Calculated properties

When the reaction O-H* + Ru(cymene)(chd) → O-Ru(chd)(cymene·H)* (Ru(cymene)(chd) = (1,3-cyclohexadiene)(p-cymene)ruthenium) at a full inhibitor layer of (dimethylamino)trimethylsilane (bound by SiMe3(NMe2) + H* → SiC3H9* + C2H7N; 2.8 per nm²) on amorphous SiO2 with 4.1 OH per nm² (1.45 nm² cell) is calculated with ωB97M-V//r²SCAN+rVV10 (remark: not checked against measurements; from a constrained structure, not a true saddle; includes a rearrangement of the surface; one patch of a glass that a learned potential made; the slab has a lower form), the transition-state energy relative to the separated reactants is 4.11 eV, the transition-state energy relative to the adsorbed state is 4.98 eV and the ΔETS, inhibited minus uninhibited surface, each at its best site is 3.58 eV.